Q: What does r²SCAN+rVV10 give for the Pt(111)–Mo₂C(101) interface (remark: this method failed its lab check)?
A: The work of separation is 4.05 J/m².